Simulation summary

Task: estimate the harmonic transition-state theory on rev-vdW-DF2 result for CH₃OH* → CH₃* + OH* on Mo(110) (remark: this method missed its lab check on barriers; a lower path, on which other bonds change too, may exist).
Answer: log10(kf/s⁻¹) at 200 °C 3.6, log10(kf/s⁻¹) at 300 °C 5.3, log10(kf/s⁻¹) at 400 °C 6.5, base-10 logarithm of the per-site reverse rate constant in s⁻¹ at 300 °C and unit coverages -11.9 and log10 of the reactive sticking coefficient at 300 °C -3.8

Task: estimate the harmonic transition-state theory on r2SCAN+rVV10//rev-vdW-DF2 result for the reaction CHCHC* → CHC* + CH* on Ru(0001) (remark: the same calculation in rev-vdW-DF2 missed its lab check on barriers).
Answer: log10(kf/s⁻¹) at 200 °C 4.4, log10(kf/s⁻¹) at 300 °C 6.0, log10(kf/s⁻¹) at 400 °C 7.2 and base-10 logarithm of the per-site reverse rate constant in s⁻¹ at 300 °C and unit coverages 1.6